First-principles data

SrAl$_{12}$ (C2/m, #12), Ge$_{\mathrm{Al}}$ center (site 3 of 3), substituted fraction x = 1/24
functional: HSE06
density of electronic states g(E) within roughly 0.4 eV on either side of the Fermi level: 0.365 states/eV per atom

Pt$_{2}$CuAl (P4/mmm, #123), Li$_{\mathrm{Al}}$ center, dopant: Li, 12.5%
functional: rVV10
density of electronic states g(E) within roughly 0.4 eV on either side of the Fermi level: 0.267 states/eV per atom

CaZrMn$_{4}$Si$_{4}$ (P4/mmm, #123)
functional: HSE06
density of electronic states g(E) within roughly 0.4 eV on either side of the Fermi level: 0.379 states/eV per atom
spin polarisation in the vicinity of the Fermi level: -12.54 %
largest local spin magnetic moment μ$_{spin}$: 3.549 Bohr magnetons

NbMoCo$_{5}$Al (Amm2, #38)
functional: LDA
density of electronic states g(E) within roughly 0.4 eV on either side of the Fermi level: 0.889 states/eV per atom